Simulation summary

r2SCAN+rVV10 run on Hf0.5Zr0.5O2 + 6.25 at.% Ba (cation basis), orthorhombic Pbca, antipolar, with 3.12% of O sites empty to balance the dopant charge, clamped to the polar phase's (111) plane at +2% biaxial strain, in its own lowest orientation, one quasi-random Hf15Zr15Ba2O62 cell finished: effective coordination number (ECN) of Ba = 7.4, mean bond distance of Ba to its bonded neighbours = 2.655 Å, effective coordination number (ECN) of Hf = 6.5, mean bond distance of Hf to its bonded neighbours = 2.137 Å, effective coordination number (ECN) of Zr = 6.4, mean bond distance of Zr to its bonded neighbours = 2.151 Å
r2SCAN+rVV10 run on Hf0.5Zr0.5O2 + 3.12 at.% Ba (cation basis), orthorhombic Pbca, antipolar, with 1.56% of O sites empty to balance the dopant charge, clamped to the polar phase's (001) plane at 0% biaxial strain, in its own lowest orientation, one quasi-random Zr16Hf15BaO63 cell finished: effective coordination number (ECN) of Ba = 7.3, mean bond distance of Ba to its bonded neighbours = 2.624 Å, effective coordination number (ECN) of Hf = 6.7, mean bond distance of Hf to its bonded neighbours = 2.131 Å, effective coordination number (ECN) of Zr = 6.7, mean bond distance of Zr to its bonded neighbours = 2.149 Å
r2SCAN+rVV10 run on polar orthorhombic (Pca21) Hf0.5Zr0.5O2 with Ba on 3.12% of the cation sites and Ta on 6.25% of the cation sites, stress-free, one quasi-random Zr15Hf14Ta2BaO64 cell finished: effective coordination number (ECN) of Ba = 7.0, mean bond distance of Ba to its bonded neighbours = 2.491 Å, effective coordination number (ECN) of O = 3.3, mean bond distance of O to its bonded neighbours = 2.132 Å